Computed values

formula & system & method & remark & log10 of the uptake selectivity for Mo(110) over SiO2 (ratio of rates) at 250 °C \\
\hline
bare Mo(110) surface relative to amorphous SiO2 with 4.1 OH nm⁻² & initial uptake of MoO2Cl2 after the inhibitor (diethylamino)trimethylsilane (100 Pa; a full layer wherever it stays), precursor pressure of 10 Pa & transition-state theory on optB88-vdW//r2SCAN+rVV10 (no better than guessing on published processes) & r2SCAN+rVV10 missed its lab check on sticking probabilities; first steps on ideal surfaces, not a film's selectivity; one patch of a glass that a learned potential made; the slab has a lower form; this approach missed its lab check on selectivity; uptake on Mo(110) is rough & 10.9 \\